With HSE06@PBE, we obtain for a two-dimensional crystal of indium(II) selenide (InSe) (double layer, 180° relative rotation, Se facing a hollow of the other layer) a computed smallest direct gap of 1.625 eV. Calculations on a two-dimensional crystal of BiSbSTe₂ (180°-twisted bilayer, Te-on-Te stacking) with optB88-vdW yield a computed smallest direct gap of 0.926 eV. With HSE06@PBE, we obtain for a sheet of CaCl2 (two layers, parallel, Cl over Ca) a computed smallest direct gap of 7.290 eV. Calculations on a two-dimensional crystal of Bi₂SeTe₂ (180°-twisted bilayer, Te-on-Te stacking) with revPBE+D3(BJ) yield a computed smallest direct gap of 0.715 eV. With HSE06@PBE, we obtain for a two-dimensional crystal of platinum disulphide (PtS₂) (180°-twisted bilayer, S-on-S stacking) a computed smallest direct gap of 2.276 eV. With rev-vdW-DF2, we obtain for a two-dimensional crystal of tungsten(IV) selenide (WSe₂) (bilayer, 0° twist, Se atop Se) a computed smallest direct gap of 1.603 eV. With optB88-vdW, we obtain for a two-dimensional crystal of GaInO₂ (180°-twisted bilayer, O-on-O stacking) (remark: doubtful: the smearing may have much effect on the result) a computed smallest direct gap of 0.821 eV. With optB88-vdW, we obtain for a sheet of WSeTe (two layers, turned 180°, Te over W) a computed smallest direct gap of 0.738 eV. With DFT-LDA, we obtain for a sheet of In2SeS a computed smallest direct gap of 1.660 eV. Calculations on a two-dimensional crystal of molybdenum(IV) telluride (MoTe₂) (2L, θ = 180°, Te atop Mo) with DFT-LDA yield a computed smallest direct gap of 1.073 eV. Calculations on a two-dimensional crystal of BiSbSe₃ (bilayer, parallel stacking, Se above subsurface Se) with DFT-LDA yield a computed smallest direct gap of 0.409 eV. With HSE06 hybrid DFT, we obtain for a two-dimensional crystal of zirconium disulphide (ZrS₂) (bilayer, parallel stacking, S above subsurface S) a computed smallest direct gap of 2.530 eV. With r2SCAN+D3(BJ), we obtain for a two-dimensional crystal of Bi₂Se₂Te (bilayer, 0° twist, Se atop Te) a computed smallest direct gap of 1.095 eV. With r2SCAN+D3(BJ), we obtain for a two-dimensional crystal of stannic sulfide (SnS₂) (bilayer, 0° twist, S atop S) a computed smallest direct gap of 2.071 eV. With PBE+D2, we obtain for a two-dimensional crystal of molybdenum(IV) selenide (MoSe₂) (double layer, 180° relative rotation, Se facing a hollow of the other layer) a computed smallest direct gap of 1.528 eV. With PBE+D3(BJ), we obtain for a two-dimensional crystal of Sb₂Se₂Te (bilayer, 0° twist, Se atop Te) a computed smallest direct gap of 0.459 eV. With MS2, we obtain for a two-dimensional crystal of BiScSe₂Te a computed smallest direct gap of 0.862 eV. With HSE06 hybrid DFT, we obtain for a two-dimensional crystal of GeBiSbTe₄ a computed smallest direct gap of 0.789 eV. With HSE06@PBE, we obtain for a two-dimensional crystal of hafnium(IV) sulfide (HfS₂) (bilayer, 0° twist, S atop Hf) a computed smallest direct gap of 3.059 eV. With DFT-LDA, we obtain for a two-dimensional crystal of Ga₂SeS (bilayer, 0° twist, Se atop S) a computed smallest direct gap of 1.891 eV. Calculations on a two-dimensional crystal of germanium carbide (GeC) (2L, θ = 180°, C atop Ge) with rev-vdW-DF2 yield a computed smallest direct gap of 2.014 eV. Calculations on a two-dimensional crystal of AlInCdS₄ with DFT-LDA yield a computed smallest direct gap of 0.798 eV. With DFT-LDA, we obtain for a two-dimensional crystal of WSSe (parallel-stacked bilayer with S in the hollow position) a computed smallest direct gap of 1.115 eV. With HSE06@PBE, we obtain for a two-dimensional crystal of gallium monosulfide (GaS) (bilayer, 0° twist, S atop S) a computed smallest direct gap of 3.220 eV. Calculations on a two-dimensional crystal of Sb₂SeTe₂ (2L, θ = 180°, Te atop Sb) with HSE06@PBE yield a computed smallest direct gap of 0.680 eV. With optB86b-vdW, we obtain for a two-dimensional crystal of SnSSe (bilayer, 0° twist, S atop S) a computed smallest direct gap of 1.128 eV. With DFT (PBE), we obtain for a sheet of BiSbTe3 a computed smallest direct gap of 1.056 eV. With DFT-LDA, we obtain for a two-dimensional crystal of tungsten(IV) telluride (WTe₂) (double layer, 180° relative rotation, Te facing a hollow of the other layer) a computed smallest direct gap of 1.101 eV. With PBE+D3(BJ), we obtain for a two-dimensional crystal of ZrAsBr a computed smallest direct gap of 1.769 eV. Calculations on a sheet of InTe (two layers, turned 180°, Te over a hollow) with r2SCAN+D3(BJ) yield a computed smallest direct gap of 1.419 eV. Calculations on a two-dimensional crystal of tungsten(IV) sulfide (WS₂) (bilayer, 0° twist, S atop W) with LAK yield a computed smallest direct gap of 2.052 eV. Calculations on a sheet of InS (two layers, turned 180°, S over S) with HSE06 hybrid DFT yield a computed smallest direct gap of 2.506 eV.